Computed values

* wurtzite AlN, complex formed by Mg at the Al position and Zn at the Al position (MgAl–ZnAl), charge -1, spin 1/2, about Cs symmetry, nucleus: N with 4 Al at 1.88 to 1.90 Å, 2.95 Å from the atom with the most spin, mean of 2 alike: r2SCAN on HSE06 geometries (remark: the sign means little, as η is near 1) quadrupole coupling eQVzz/h of ¹⁴N 0.11 MHz